Calculated properties

[GGA-PBEsol] Cd4Co [Ibam] (remark: doubtful): magnetic moment per atom = 0.21 μB/atom